Within DFT-r2SCAN, ordered Sn<sub>0.2</sub>Ge<sub>0.8</sub>Se<sub>0.6</sub>Te<sub>0.4</sub> (I4mm, #107) is found to have an energy of formation of -0.13 eV/atom.
FeCoB<sub>2</sub> (Amm2, #38) was studied in DFT-PBEsol, where its energy of formation equals -0.43 eV/atom.
Within DFT-PBEsol, Cu2HgSnS4 (Ama2) is found to have an energy of formation of -0.27 eV/atom.
Within DFT-HSE06, NbCo2Ge (Fm-3m) (remark: doubtful: it includes the strain energy of another functional's geometry) is found to have an energy of formation of -0.35 eV/atom.
SrMoNO<sub>2</sub> (P4/mmm, #123) was studied in SOGGA, where its energy of formation equals -1.95 eV/atom.
Within DFT-PBEsol, MoCo3B2 (P6/mmm) is found to have an energy of formation of -0.26 eV/atom.
Within SevenNet-l3i5 (machine-learned potential), MnV<sub>5</sub>Cr<sub>2</sub> (I4/mmm, #139) is found to have an energy of formation of -0.16 eV/atom.
Co2Ir2NiAg (Amm2) was studied in SevenNet-0 (machine-learned potential), where its energy of formation equals 0.24 eV/atom.